DFT results

r²SCAN gives LiAg2O2 in P2/m a magnetic moment of 0.0 μ_B/atom.

an optimally tuned hybrid (PBE-based, with a spin-orbit correction) gives ilmenite sodium bismuthate(V) a computed optimally tuned hybrid-functional separation between the lowest direct gap and the fundamental gap of 0.08 eV.